{"compound": "interstitially incorporated Pd in amorphous Ti37Al27C36", "system": "atom relaxed after insertion at the largest voids, unweighted mean over sites", "method": "r²SCAN", "remark": "a learned potential made the glass", "Pd magnetic moment at the energy minimum [Bohr magnetons]": 0.0, "d_NN of Pd at its relaxed site [Å]": 2.26}